Calculations on Nb2TaMo2 [I4/mmm] with PET-OMat-S (machine-learned potential) yield a shear modulus (Hill average) of 49.37 GPa, a Young's modulus (Hill average) of 137.1 GPa, an elastic constant C11 of 310.2 GPa, an elastic constant C12 of 156.8 GPa, an elastic constant C13 of 154.6 GPa and an elastic constant C33 of 288.6 GPa. With PET-OMAD-S (machine-learned potential), we obtain for YBiV2O8 [I-4m2] a shear modulus (Hill average) of 41.73 GPa, a Young's modulus (Hill average) of 112.6 GPa, a highest zone-centre vibration of the computed cell of 871.1 cm⁻¹, an energy of mixing from BiVO4 and YVO4 in the I41/amd structure of 5.052 meV/atom, a Poisson's ratio (Hill average) of 0.349 and a longitudinal speed of sound in a polycrystal of 5.806 km/s. Calculations on SrN3Cl [P21/m] with SevenNet-0 (machine-learned potential) yield a shear modulus (Hill average) of 19.42 GPa, a Young's modulus (Hill average) of 48.77 GPa, a highest zone-centre vibration of the computed cell of 2204 cm⁻¹, a Poisson's ratio (Hill average) of 0.256, a longitudinal speed of sound in a polycrystal of 4.404 km/s and a transverse speed of sound in a polycrystal of 2.523 km/s. Calculations on Hf2ZrTi3Nb3Pd3 [Cmm2] with PET-OMat-S (machine-learned potential) yield a shear modulus (Hill average) of 40.94 GPa, a Young's modulus (Hill average) of 111.8 GPa, a highest zone-centre vibration of the computed cell of 238.7 cm⁻¹, an energy of mixing from HfTiNbPd and ZrTiNbPd in the P4mm structure of -0.251 meV/atom, a Poisson's ratio (Hill average) of 0.365 and a longitudinal speed of sound in a polycrystal of 4.579 km/s. With SevenNet-l3i5 (machine-learned potential), we obtain for ZnGaAlSeTe3 [P1] a shear modulus (Hill average) of 18.22 GPa, a Young's modulus (Hill average) of 45.65 GPa, a Poisson's ratio (Hill average) of 0.253, a longitudinal speed of sound in a polycrystal of 3.356 km/s, a transverse speed of sound in a polycrystal of 1.930 km/s and an elastic Debye temperature of 204.8 K. With GFN1-xTB (tight binding), we obtain for Al3BP2As2 [Pmm2] a shear modulus (Hill average) of 32.92 GPa, a Young's modulus (Hill average) of 87.23 GPa, a Poisson's ratio (Hill average) of 0.325, a Vickers hardness (empirical estimate) of 4.970 GPa, a longitudinal speed of sound in a polycrystal of 6.207 km/s and a transverse speed of sound in a polycrystal of 3.159 km/s. Calculations on RuNi8 [I4/mmm] with MACE-MPA-0 (machine-learned potential) yield a shear modulus (Hill average) of 97.89 GPa, a Young's modulus (Hill average) of 255.0 GPa, an elastic constant C11 of 369.3 GPa, an elastic constant C12 of 101.6 GPa, an elastic constant C13 of 173.9 GPa and an elastic constant C33 of 300.2 GPa. Calculations on HfMoZrCN2 [Cmcm] with PET-OMat-S (machine-learned potential) yield a shear modulus (Hill average) of 138.9 GPa, a Young's modulus (Hill average) of 352.5 GPa, a highest zone-centre vibration of the computed cell of 637.3 cm⁻¹, a Poisson's ratio (Hill average) of 0.269, a longitudinal speed of sound in a polycrystal of 6.727 km/s and a transverse speed of sound in a polycrystal of 3.781 km/s. Calculations on LaCaAuAg [F-43m] with PET-OMat-S (machine-learned potential) yield a shear modulus (Hill average) of 20.62 GPa, a Young's modulus (Hill average) of 54.62 GPa, an elastic constant C11 of 74.57 GPa, an elastic constant C12 of 40.57 GPa, an elastic constant C44 of 23.46 GPa and a Poisson's ratio (Hill average) of 0.325. With PET-OMat-S+D3(BJ) (machine-learned potential), we obtain for Ag2TeI6 [R-3] a shear modulus (Hill average) of 8.00 GPa, a Young's modulus (Hill average) of 20.87 GPa, an elastic constant C11 of 34.10 GPa, an elastic constant C12 of 13.07 GPa, an elastic constant C13 of 11.92 GPa and an elastic constant C33 of 22.48 GPa. Calculations on ordered PbSe0.5Te0.25S0.25 [Cm] with GGA-PBEsol yield a shear modulus (Hill average) of 29.03 GPa, a Young's modulus (Hill average) of 73.46 GPa, a highest zone-centre vibration of the computed cell of 172.4 cm⁻¹, an energy of mixing from Pb2SeTe and Pb2SeS in the C2/m structure of 5.552 meV/atom, a Poisson's ratio (Hill average) of 0.265 and a longitudinal speed of sound in a polycrystal of 3.319 km/s. With PET-OMat-S (machine-learned potential), we obtain for ordered Ta2.5Nb1.5Au [Amm2] a shear modulus (Hill average) of 42.25 GPa, a Young's modulus (Hill average) of 117.4 GPa, a highest zone-centre vibration of the computed cell of 203.8 cm⁻¹, an energy of mixing from Ta4Au and Nb4Au in the Fmmm structure of -4.154 meV/atom, a Poisson's ratio (Hill average) of 0.389 and a longitudinal speed of sound in a polycrystal of 4.009 km/s. Calculations on AgIn2PSe2 [I-4m2] with PET-MAD-S 1.6 (machine-learned potential) yield a shear modulus (Hill average) of 17.81 GPa, a Young's modulus (Hill average) of 48.01 GPa, an elastic constant C11 of 82.24 GPa, an elastic constant C12 of 29.17 GPa, an elastic constant C13 of 44.88 GPa and an elastic constant C33 of 70.46 GPa. Calculations on GaAl3N3P [Amm2] with GGA-PBEsol yield a shear modulus (Hill average) of 82.65 GPa, a Young's modulus (Hill average) of 209.6 GPa, a Poisson's ratio (Hill average) of 0.268, a Vickers hardness (empirical estimate) of 12.48 GPa, a longitudinal speed of sound in a polycrystal of 8.459 km/s and a transverse speed of sound in a polycrystal of 4.764 km/s. With PET-OMat-S+D3(BJ) (machine-learned potential), we obtain for Rb2BaThS4 [P2/m] a shear modulus (Hill average) of 20.11 GPa, a Young's modulus (Hill average) of 50.73 GPa, a Poisson's ratio (Hill average) of 0.262, a longitudinal speed of sound in a polycrystal of 3.762 km/s, a transverse speed of sound in a polycrystal of 2.137 km/s and an elastic Debye temperature of 223.9 K. With GGA-PBEsol, we obtain for NaGaPH [P3m1] a shear modulus (Hill average) of 27.67 GPa, a Young's modulus (Hill average) of 67.24 GPa, an elastic constant C11 of 118.9 GPa, an elastic constant C12 of 33.14 GPa and an elastic constant C13 of 16.79 GPa. With PET-MAD-S 1.6+D3(BJ) (machine-learned potential), we obtain for Ag2CdSnTe4 [I-42m] a shear modulus (Hill average) of 9.90 GPa, a Young's modulus (Hill average) of 27.59 GPa, an elastic constant C11 of 49.70 GPa, an elastic constant C12 of 40.06 GPa, an elastic constant C13 of 39.90 GPa and an elastic constant C33 of 50.76 GPa. Calculations on BaTeO3 [P21/m] with GGA-PBEsol yield a shear modulus (Hill average) of 22.79 GPa, a Young's modulus (Hill average) of 59.26 GPa, a Poisson's ratio (Hill average) of 0.300, a longitudinal speed of sound in a polycrystal of 3.732 km/s and a transverse speed of sound in a polycrystal of 1.994 km/s. Calculations on YZrSnC [P-6m2] with PET-OMAD-S (machine-learned potential) yield a shear modulus (Hill average) of 60.85 GPa, a Young's modulus (Hill average) of 152.3 GPa, an elastic constant C11 of 177.8 GPa, an elastic constant C12 of 67.25 GPa, an elastic constant C13 of 57.00 GPa and an elastic constant C33 of 199.6 GPa. With Stillinger-Weber (force field), we obtain for ZnHg3SeTe3 [R3m] a shear modulus (Hill average) of 16.59 GPa, a Young's modulus (Hill average) of 44.53 GPa, an elastic constant C11 of 69.50 GPa, an elastic constant C12 of 35.52 GPa, an elastic constant C13 of 34.59 GPa and an elastic constant C33 of 76.06 GPa. Calculations on CuGaSn [F-43m] with SevenNet-l3i5 (machine-learned potential) yield a shear modulus (Hill average) of 12.11 GPa, a Young's modulus (Hill average) of 34.17 GPa, an elastic constant C11 of 81.17 GPa, an elastic constant C12 of 55.65 GPa, an elastic constant C44 of 11.69 GPa and a Poisson's ratio (Hill average) of 0.411. With SevenNet-l3i5 (machine-learned potential), we obtain for YTeO [Cmce] a shear modulus (Hill average) of 27.17 GPa, a Young's modulus (Hill average) of 73.58 GPa, a Poisson's ratio (Hill average) of 0.354, a longitudinal speed of sound in a polycrystal of 4.450 km/s, a transverse speed of sound in a polycrystal of 2.116 km/s and an elastic Debye temperature of 256.0 K. With PET-MAD-S 1.6 (machine-learned potential), we obtain for Ta4P4TeSe3 [C2] a shear modulus (Hill average) of 73.27 GPa, a Young's modulus (Hill average) of 179.4 GPa, a highest zone-centre vibration of the computed cell of 354.2 cm⁻¹, an energy of mixing from TaPSe and TaPTe in the Immm structure of 14.85 meV/atom, a Poisson's ratio (Hill average) of 0.224 and a longitudinal speed of sound in a polycrystal of 4.691 km/s. With rev-vdW-DF2, we obtain for SnGeS2 [Pm] a shear modulus (Hill average) of 20.30 GPa, a Young's modulus (Hill average) of 49.03 GPa, a Poisson's ratio (Hill average) of 0.208, a longitudinal speed of sound in a polycrystal of 3.487 km/s, a transverse speed of sound in a polycrystal of 2.118 km/s and an elastic Debye temperature of 243.5 K.